{"formula": "amorphous In-Ga oxide (In:Ga = 2:1)", "case": "O atom (bonded to 2 In and 2 Ga; 2.93 Å from the defect) at an O vacancy (charge +2; the missing O was bonded to 2 In and 2 Ga; nearest metals Ga at 2.2 Å, In at 2.6 Å, In at 2.7 Å, Ga at 2.7 Å and Ga at 3.4 Å)", "xc": "r²SCAN", "remark": "such values missed their lab check; a learned potential made the glass", "C_Q(¹⁷O) [MHz]": -2.99, "η (EFG)": 0.28}
{"formula": "glassy In2O3", "case": "O atom (bonded to 4 In; 3.88 Å from the defect) at an O vacancy (charge +2; the missing O was bonded to 3 In; nearest metals In at 2.4 Å, In at 2.6 Å, In at 2.8 Å, In at 3.8 Å and In at 3.9 Å)", "xc": "LAK on r²SCAN geometries", "remark": "such values missed their lab check; a learned potential made the glass", "C_Q(¹⁷O) [MHz]": 2.06}
{"formula": "gas-phase reaction PtCl2(PMe3)2 → PtCl(PMe3)2 + Cl", "xc": "ωB97M(2)//PBE0-D3(BJ)", "remark": "not checked against measurements", "bond dissociation energy at 298 K (as an enthalpy) [kJ mol⁻¹]": 394.6}
{"formula": "bare amorphous HfO2 surface", "case": "reaction MoOCl4 → MoOCl3* + Cl*, 1.19 nm² supercell, gas pressure 10 Pa", "xc": "transition-state theory on ωB97M-V//r²SCAN+rVV10", "remark": "r2SCAN+rVV10 missed its lab check on sticking probabilities; an upper limit; no saddle was found; one patch of a glass that a learned potential made; other bonds change too; the adsorbed molecule has a nearly broken bond", "lg(r_net / s⁻¹) per site, competing pathways excluded, T = 150 °C": 4.2, "lg(r_net / s⁻¹) per site, competing pathways excluded, T = 250 °C": 4.2, "lg(r_net / s⁻¹) per site, competing pathways excluded, T = 350 °C": 4.1, "lg(r_net / s⁻¹) per site, competing pathways excluded, T = 450 °C": 4.1}
{"formula": "trimethyl(pyrrolidino)silane adsorbed on Ru(0001), with a quarter layer of O in hcp hollows (2×2)", "case": "coverage 0.99 per nm², intact", "xc": "r²SCAN+rVV10", "remark": "not checked against measurements", "binding energy to the surface (negative if bound) [eV]": -1.44}
{"formula": "cyclo[C(CH3)CH2CH2CH2CH2CH2]* → cyclo[C(CH3)CH2CH2CH2CH2CH]* + H* on Mo(110)", "xc": "harmonic transition-state theory on optB88-vdW//rev-vdW-DF2", "remark": "the same calculation in rev-vdW-DF2 missed its lab check on barriers", "log10 k_fwd (s⁻¹) at 200 °C": 11.8, "log10 k_fwd (s⁻¹) at 300 °C": 12.0, "log10 k_fwd (s⁻¹) at 400 °C": 12.2, "log10 of the reverse reaction rate per site in s⁻¹ at unit coverages and 300 °C": 5.0}
{"formula": "InGaZnO4", "sg": "P2/m", "case": "Cr on Ga's site, Ga and Zn ordered in rows, charge 0, spin 3/2, about Cs symmetry, nucleus: Cr with 5 O at 1.90 to 2.04 Å, part of the defect and with the most spin", "xc": "r²SCAN on HSE06 geometries", "remark": "transition-metal guests' couplings missed their lab check; the orbital term is left out, and may be large; in a test radical the isotropic part was over 25% off the all-electron value", "⁵³Cr isotropic hyperfine parameter a [MHz]": 26.1, "b(⁵³Cr) (hyperfine convention A∥ = a_iso + 2b) [MHz]": 1.66}
{"formula": "H-capped Ge(110) with H bonded 1:1 to the top-layer Ge atoms", "case": "surface Ge atom (bonded to 4 Ge; 2.0 Å below the surface's top heavy atom; one of 12 alike)", "xc": "r²SCAN+rVV10", "d_min(Ge–Ge) [Å]": 2.43, "largest bond length d(Ge–Ge) [Å]": 2.45}